Formula & System & Theory & Remark & Result \\
\hline
P_Si substitution at a Si dangling-bond site with two N and one O neighbours, near the Si$_2$N$_2$O/Si(001) interface & 3.4 Å into the amorphous Si2N2O from interface 2 & HSE06 & one site in one model & spin-only total magnetic moment of the supercell, charge state +1 1 μ_B; P–O bond length, the shortest bond of the P atom, in charge state +1 1.577 Å; IAO charge of the P atom, charge state +1 1.57 e; maximum on-site spin moment from Hirshfeld partitioning, on P, charge state +1 0.55 μ_B \\
interface-adjacent O vacancy for o-Hf$_{0.5}$Zr$_{0.5}$O$_2$(100) on a-Al$_2$O$_3$ & 4.6 Å into the orthorhombic Hf0.5Zr0.5O2 from interface 2, at a site bonded to 1 Hf + 2 Zr & HSE06 & one site in one model & spin-only total magnetic moment of the supercell, charge state -2 0.00 μ_B; shortest distance between neighboring atoms across the vacancy, Hf-Zr, charge state -2 3.11 Å \\
Cu on Si's site near the interface of pseudomorphic Si0.75Ge0.25 on Si(001) & 2.0 Å into the Si from interface 1, at a site bonded to 4 Si & HSE06 & one site in one model & spin-only total magnetic moment of the supercell, charge state -1 0.00 μ_B; Cu–Si bond length, the shortest bond of the Cu atom, in charge state -1 2.292 Å; IAO charge of the Cu atom, charge state -1 0.67 e \\
N-decorated V_O near the interface between the (100) face of orthorhombic HfO$_2$ and amorphous SiO$_2$ & 0.3 Å into the orthorhombic HfO2 from interface 1 & HSE06 & one site in one model & spin-only total magnetic moment of the supercell, charge state +1 0.00 μ_B; N–O bond length, the shortest bond of the N atom, in charge state +1 1.417 Å; IAO charge of the N atom, charge state +1 -0.61 e \\
near-interfacial V_O in an amorphous HfO$_2$/Al$_2$O$_3$ bilayer, both layers amorphous & 3.0 Å into the amorphous Al2O3 from interface 1, at a site bonded to 3 Al & HSE06 & one site in one model & spin-only total magnetic moment of the supercell, charge state +1 1 μ_B; shortest Al-Al distance across the vacancy in charge state +1 3.27 Å; maximum on-site spin moment from Hirshfeld partitioning, on Al, charge state +1 0.47 μ_B \\
Si3≡Si• center with its central Si replaced by B near the interface between Al$_2$O$_3$ and Si(001) & 0.9 Å into the Si from interface 1, the upper (001) face of Si against Al2O3 & HSE06 & one site in one model & spin-only total magnetic moment of the supercell, charge state 0 0.00 μ_B; B–Si bond length, the shortest bond of the B atom, in charge state 0 2.017 Å; IAO charge of the B atom, charge state 0 -0.47 e \\
P vacancy near the interface between Al$_2$O$_3$ and In-terminated InP(001) & 1.9 Å into the InP from interface 2, the lower cation-terminated (001) face of InP against Al2O3, at a site bonded to 4 In & HSE06 & one site in one model & spin-only total magnetic moment of the supercell, charge state -2 1 μ_B; shortest In-In distance across the vacancy in charge state -2 3.13 Å; maximum on-site spin moment from Hirshfeld partitioning, on In, charge state -2 0.21 μ_B \\
Si dangling bond (backed by two O and one Si) with Sb in place of the Si near the interface of SiO2 on Si0.75Ge0.25(110) strained to Si & 1.4 Å into the amorphous SiO2 from interface 1 & HSE06 & one site in one model & spin-only total magnetic moment of the supercell, charge state 0 0.00 μ_B; Sb–O bond length, the shortest bond of the Sb atom, in charge state 0 1.936 Å; IAO charge of the Sb atom, charge state 0 1.17 e \\
V_Si-H complex near the interface of SiO$_2$ on polar 4H-SiC faces & 0.7 Å into the 4H-SiC from interface 1, the Si face, (0001), of 4H-SiC against SiO2 & HSE06 & one site in one model & spin-only total magnetic moment of the supercell, charge state -3 0.00 μ_B; H–C bond length, the shortest bond of the H atom, in charge state -3 1.102 Å; IAO charge of the H atom, charge state -3 0.24 e \\
an O vacancy near the interface of SiO2 on Si(001) (model 3) & 0.4 Å into the amorphous SiO2 from interface 1, at a site bonded to 2 Si & HSE06 & one site in one model & spin-only total magnetic moment of the supercell, charge state +1 1 μ_B; shortest Si-Si distance across the vacancy in charge state +1 4.63 Å; maximum on-site spin moment from Hirshfeld partitioning, on Si, charge state +1 0.56 μ_B \\
N vacancy with added OH near the interface of Al2O3 on GaN(0001) & 1.5 Å into the GaN from interface 1, the Ga face, (0001), of GaN against Al2O3 & HSE06 & one site in one model; the passivant doesn't stay bonded at the defect & spin-only total magnetic moment of the supercell, charge state +2 0.00 μ_B \\
nitrogen substituting for oxygen near the interface of amorphous Al$_2$O$_3$ on amorphous InGaZnO$_4$ & 0.4 Å into the amorphous Al2O3 from interface 2, at a site bonded to 2 Al + 2 In & HSE06 & one site in one model & spin-only total magnetic moment of the supercell, charge state 0 1 μ_B; N–Al bond length, the shortest bond of the N atom, in charge state 0 1.856 Å; IAO charge of the N atom, charge state 0 -0.76 e; maximum on-site spin moment from Hirshfeld partitioning, on N, charge state 0 0.67 μ_B \\